DFT results

Task: estimate the r2SCAN result for Pt5Cu6Zn (space group Immm, orthorhombic).
Answer: colour CIELAB (L*) 83, colour CIELAB (a*) -1, colour CIELAB (b*) 3 and colour CIELAB (C*) 3

Q: What does r2SCAN give for YZr5 (space group P-62m, hexagonal)?
A: The colour CIELAB (L*) is 83, the colour CIELAB (a*) is 0.00, the colour CIELAB (b*) is 0.00 and the colour CIELAB (C*) is 0.00.

Task: estimate the r2SCAN result for TaZnGaAl (space group I-4m2, tetragonal).
Answer: colour CIELAB (L*) 71, colour CIELAB (a*) 3, colour CIELAB (b*) -5 and colour CIELAB (C*) 6

Q: What does r2SCAN give for NbFe2Ir (space group P4/mmm, tetragonal)?
A: The colour CIELAB (L*) is 82, the colour CIELAB (a*) is -1, the colour CIELAB (b*) is 3 and the colour CIELAB (C*) is 3.

Q: What does r2SCAN give for NiCu4Zn4 (space group I4/mmm, tetragonal)?
A: The colour CIELAB (L*) is 85, the colour CIELAB (a*) is 2, the colour CIELAB (b*) is 13 and the colour CIELAB (C*) is 14.

Q: What does r2SCAN give for MgRhP (space group Pnma, orthorhombic)?
A: The colour CIELAB (L*) is 69, the colour CIELAB (a*) is 5, the colour CIELAB (b*) is 1 and the colour CIELAB (C*) is 5.

Task: estimate the r2SCAN result for Zr4InSbN2 (space group P-6m2, hexagonal).
Answer: colour CIELAB (L*) 79, colour CIELAB (a*) -1, colour CIELAB (b*) 2 and colour CIELAB (C*) 2

Task: estimate the r2SCAN result for LaPd4Sb (space group Cmmm).
Answer: colour CIELAB (L*) 77, colour CIELAB (a*) 2, colour CIELAB (b*) 6 and colour CIELAB (C*) 7

Task: estimate the r2SCAN result for W2MoAl (space group P42/mmc, tetragonal).
Answer: colour CIELAB (L*) 81, colour CIELAB (a*) -2, colour CIELAB (b*) 2 and colour CIELAB (C*) 2

Q: What does r2SCAN give for Zr6NbRh2 (space group C2/m, monoclinic)?
A: The colour CIELAB (L*) is 81, the colour CIELAB (a*) is 0.00, the colour CIELAB (b*) is 4 and the colour CIELAB (C*) is 4.

Task: estimate the r2SCAN result for CaPt2In7 (space group I4/mmm).
Answer: colour CIELAB (L*) 85, colour CIELAB (a*) 0.00, colour CIELAB (b*) -2 and colour CIELAB (C*) 2

Q: What does r2SCAN give for Ti6GeC3 (space group P21/m, monoclinic)?
A: The colour CIELAB (L*) is 73, the colour CIELAB (a*) is 1, the colour CIELAB (b*) is 2 and the colour CIELAB (C*) is 3.

Task: estimate the r2SCAN result for Sc2Pt4GaAl (space group Amm2).
Answer: colour CIELAB (L*) 76, colour CIELAB (a*) -1, colour CIELAB (b*) 4 and colour CIELAB (C*) 4

Q: What does r2SCAN give for Mg2Ir3Zn3 (space group Amm2, orthorhombic)?
A: The colour CIELAB (L*) is 77, the colour CIELAB (a*) is 1, the colour CIELAB (b*) is 4 and the colour CIELAB (C*) is 4.

Task: estimate the r2SCAN result for Ti2Mn2Fe2GeSi (space group P-4m2).
Answer: colour CIELAB (L*) 77, colour CIELAB (a*) 1, colour CIELAB (b*) 4 and colour CIELAB (C*) 4

Task: estimate the r2SCAN result for Ru (space group P63/mmc, hexagonal).
Answer: colour CIELAB (L*) 89, colour CIELAB (a*) 0.00, colour CIELAB (b*) -1 and colour CIELAB (C*) 1

Q: What does r2SCAN give for MgIrGa4 (space group C2/m, monoclinic)?
A: The colour CIELAB (L*) is 81, the colour CIELAB (a*) is 1, the colour CIELAB (b*) is -2 and the colour CIELAB (C*) is 3.

Q: What does r2SCAN give for ScHfNi (space group Pnma, orthorhombic)?
A: The colour CIELAB (L*) is 73, the colour CIELAB (a*) is 2, the colour CIELAB (b*) is 2 and the colour CIELAB (C*) is 3.

Task: estimate the r2SCAN result for NbWMo6 (space group P4/mmm, tetragonal).
Answer: colour CIELAB (L*) 81, colour CIELAB (a*) 1, colour CIELAB (b*) -1 and colour CIELAB (C*) 1

Task: estimate the r2SCAN result for Zr4In5Ga2 (space group P2/m, monoclinic).
Answer: colour CIELAB (L*) 78, colour CIELAB (a*) 0.00, colour CIELAB (b*) 1 and colour CIELAB (C*) 1

Q: What does r2SCAN give for YRuCu (space group Cmcm, orthorhombic)?
A: The colour CIELAB (L*) is 81, the colour CIELAB (a*) is 1, the colour CIELAB (b*) is 1 and the colour CIELAB (C*) is 2.

Task: estimate the r2SCAN result for Ba2RhZn3Ge4 (space group P-4m2).
Answer: colour CIELAB (L*) 79, colour CIELAB (a*) -5, colour CIELAB (b*) 4 and colour CIELAB (C*) 7

Task: estimate the r2SCAN result for Ca2ZnGa (space group P4/mmm, tetragonal).
Answer: colour CIELAB (L*) 78, colour CIELAB (a*) 6, colour CIELAB (b*) -7 and colour CIELAB (C*) 9

Q: What does r2SCAN give for Hf3Ta2Ge3 (space group P63/mcm, hexagonal)?
A: The colour CIELAB (L*) is 78, the colour CIELAB (a*) is -1, the colour CIELAB (b*) is 4 and the colour CIELAB (C*) is 4.